Simulation summary

HSE06 gives a single H trapped at an O vacancy in amorphous In–W–O with an In:W cation ratio of 5:1 (mean across sites) (remark: a learned potential made the glass; not checked against measurements; the RPA puts such levels lower in energy; single trapped electrons weren't searched, and may be lower in hybrids; some of its traps are shallow in r2SCAN, and may ionise in a larger cell) a transition level ε(-1/+1) measured down from the CBM of -0.40 eV and a +1/-1 defect level depth below the conduction band edge (positive = below EC), after any hop to a lower-energy site in each charge state of -0.54 eV.
ωB97M-V/SMD//B3LYP-D4 gives the wet-etch step in which H3PO4 in water breaks the Zr-O bond of the ZrO2 cluster model Zr(OH)F2-OZr(OH)3 (alternative path (not the lowest found) with the incoming ligand adding to the metal first, 3 extra explicit waters, 1 M etchant) (remark: this method missed its lab check; the metal has fewer neighbors than in many solids, so may react far more easily than its film; the metal may hold too few waters; ωB97M-V's barriers on metals are below measured ones; forms with a further bridge, which can be much lower, were left out) an overall free-energy barrier ΔG‡ (25 °C, largest climb from the reactants or any earlier minimum) of 59.1 kJ/mol.
rev-vdW-DF2 on r²SCAN+rVV10 geometries predicts that the reaction Si-O + H2S → Si-SH + H-O of one molecule with one Si-O bond in fluorinated silicate glass (SiOF) containing 7 at.% F (Si36F8O68 cell) (for one 1.63 Å Si–O bond chosen for its low-energy transition state, attacked Si coordinated by 4 O, leaving O by 2 Si, Si–O–Si angle 132°) (remark: the same calculation in r2SCAN+rVV10 missed its lab check on reaction energies; the glass is a bond-switching model) has a reaction energy relative to the gas-phase molecule and the pristine glass (negative = exothermic) of 1.15 eV.
B3LYP-D4/C-PCM with 12 explicit outer waters gives [Rh(C2H8N2)(H2O)4]3+ in water (octahedral, singlet, ligand bound by 2 amine N; ligand, in any protonation state: ethylenediamine) a mean Rh–N_amine distance of 2.038 Å, a ⟨r(Rh–OH2)⟩ of 2.080 Å, a H-bond count with outer waters (solute as donor) of 8 and a number of solute–outer water hydrogen bonds with the solute as acceptor of 2.